Calculated properties

CHf2S (space group R3m, rhombohedral) was studied in DFT (r2SCAN) (remark: doubtful: the average over energy may be far from the value at the Fermi level itself, and can even change the other way), where its density of states within about 0.2 eV of the Fermi level equals 0.103 states/eV per atom. LaIrAs2 (space group R-3m) was studied in DFT-PBEsol, where its density of states within about 0.2 eV of the Fermi level equals 0.066 states/eV per atom, its shear modulus (Hill average) equals 64.99 GPa, its Young's modulus (Hill average) equals 166.5 GPa, its elastic constant C11 equals 253.2 GPa, its elastic constant C12 equals 87.92 GPa and its elastic constant C13 equals 85.92 GPa. Within optPBE-vdW, Zr4PtCu (space group Cmmm) is found to have a density of states within about 0.2 eV of the Fermi level of 0.748 states/eV per atom. Within hybrid DFT (HSE06), MgPtScZn (space group F-43m, cubic) is found to have a density of states within about 0.2 eV of the Fermi level of 0.457 states/eV per atom, a mean Fermi velocity of 7.496 10⁵ m/s, a shear modulus (Hill average) of 43.11 GPa, a Young's modulus (Hill average) of 113.2 GPa, an elastic constant C11 of 130.9 GPa and an elastic constant C12 of 86.27 GPa. Within WC, VFeSb (space group P63/mmc) (+3% uniaxial strain along [1-100], other dimensions held) is found to have a density of states within about 0.2 eV of the Fermi level of 1.441 states/eV per atom. Within hybrid DFT (HSE06), La2TeTi (space group R-3m, rhombohedral) (remark: not the ground state) is found to have a density of states within about 0.2 eV of the Fermi level of 0.373 states/eV per atom, a spin polarisation near the Fermi level of -57.58 % and a largest spin moment on one atom of 2.253 μB. Ba2O4Sc (space group I4/mmm, tetragonal) was studied in DFT-PBEsol (remark: doubtful: two programs disagree under PBEsol), where its density of states within about 0.2 eV of the Fermi level equals 1.115 states/eV per atom. Within DFT (LDA), Au3Ti2 (space group C2/m, monoclinic) is found to have a density of states within about 0.2 eV of the Fermi level of 1.275 states/eV per atom, a spin polarisation near the Fermi level of 19.87 % and a largest spin moment on one atom of 0.291 μB. Within DFT (r2SCAN), Cu3Ti (space group Pm-3m, cubic) is found to have a density of states within about 0.2 eV of the Fermi level of 1.199 states/eV per atom, a mean Fermi velocity of 2.742 10⁵ m/s, a spin polarisation near the Fermi level of 41.90 %, a largest spin moment on one atom of 0.967 μB, a Drude plasma energy (mean over directions) of 5.220 eV and a resistivity times mean free path, ρλ (mean over directions) of 6.959 10⁻¹⁶ Ω m². AlB2-type B2Hf (+1.5% uniaxial strain parallel to [11-20]) was studied in WC, where its density of states within about 0.2 eV of the Fermi level equals 0.097 states/eV per atom. Within LDA+SOC, Al3Ru4Si (space group Pmmm, orthorhombic) is found to have a density of states within about 0.2 eV of the Fermi level of 0.657 states/eV per atom. Within hybrid DFT (HSE06), Ni5PtSn2 (space group I4/mmm, tetragonal) (remark: doubtful: the average over energy may be far from the value at the Fermi level itself, and can even change the other way) is found to have a density of states within about 0.2 eV of the Fermi level of 0.343 states/eV per atom.